Simulation summary

Compound; Space group; System; Method; Remark; Result; experiment
SnLi7; #2; -; GGA-PBEsol; -; Debye temperature from elastic constants 287.8 K; -
Y2Hg2In; P4/mbm; -3% biaxial strain in the (100) plane; MS-B86bl; -; N(E) within ~0.2 eV of E_F 0.630 states/eV per atom; -
Al2Ga3N2Sb3; #8; -; GGA-PBEsol; -; N(E) within ~0.2 eV of E_F 0.176 states/eV per atom; -
Ce3Te4; I-43d; -; HSE06 hybrid DFT; doubtful: it includes the strain energy of another functional's geometry; formation enthalpy -1.73 eV/atom; formation enthalpy = -1140 kJ/mol (calorimetry)